Computed values

r2SCAN+rVV10 gives C16H14IN3O2 in P1, No. 1 a m_e* at 10° from [101] of 10 m_0, an electron effective mass at 18° from the normal to the bc plane of 32 m_0 and a conduction-band effective mass at 6° to the b direction of 36 m_0.